Calculated properties

| Formula | Space group | Functional | Net moment [μB per atom] |
|---|---|---|---|
| BaMnGaF7 | C2/c | r2SCAN meta-GGA | 0.00 |
| Ga2Si2O7 | P21/c | r2SCAN+rVV10 | 0.00 |
| Cd2Ta2O7 | Fd-3m | r2SCAN+rVV10 | 0.00 |
| Ca2Cu3Zn2 | Cmcm | r2SCAN+rVV10 | 0.00 |